Computed values

| compound | system | theory | remark | result |
|---|---|---|---|---|
| rutile (titanium dioxide) | hydrogen interstitial (Hᵢ), net spin 0 μB at charge +1 and 1 μB at charge 0 | HSE06 hybrid DFT | depends on the cell's size; the host also self-traps holes; from an extrapolated curve; such barriers missed their lab check, and real ones can be far lower | Marcus capture barrier (hole capture at charge 0) 1.36 eV |
| bare Si(100) slab with p(2×2) dimer buckling | C atom (bonded to 3 H and C; one of 4 alike) of intact adsorbed Hf(NEtMe)4, coverage 0.42 per nm² | r2SCAN ΔSCF on r2SCAN+rVV10 geometries | its lab check passed, but had no case like this | core-level C 1s binding energy (from the vacuum level of the adsorbate-free surface, calibrated to one measured line) 290.30 eV |